Task: estimate the r2SCAN+rVV10 result for the (010) surface of FePt2Zr5 (space group Pbam, no. 55) (t_film = 10.3 Å).
Answer: work function 3.6 eV

Task: estimate the PBEsol result for the (110) surface of AuAg5 (space group P4/mmm) (8.1 Å film).
Answer: work function 4.5 eV